DFT results

With DFT-PBEsol, we obtain for trigonal Sn2CdAu in P-3m1, No. 164 (+3% (10-10) biaxial strain) a volume of 25.1 Å³ per atom. Calculations on SnSi4C5 in Imm2 (-4.5% biaxial strain in the (001) plane) with DFT-PBE yield a volume of 10.8 Å³ per atom.